{"compound": "Ga2Se3 (010) (Cc)/GaSb (110) (F-43m)", "method": "r²SCAN+rVV10 with HSE06 band edges", "ΔE_v (film relative to the substrate) [eV]": -1.05, "ΔE_c (film relative to the substrate) [eV]": 0.394}